TlAlO2 (space group Ima2) by r2SCANh -> computed energy gap 3.73 eV
TiPt2S2Se4 (space group P3m1), at 1 GPa by MS-PBEl -> N(E) within ~0.2 eV of EF 0.221 states/eV per atom
LiScPdNi (space group F-43m) by PET-OMat-S (machine-learned potential) -> frequency of the lowest Γ-point optical mode (negative values denote imaginary frequencies) 123.7 1/cm
BeCu2SiTe4 (space group I-42m) by HSE06 -> computed smallest valence-to-conduction band gap at the same k-point 1.052 eV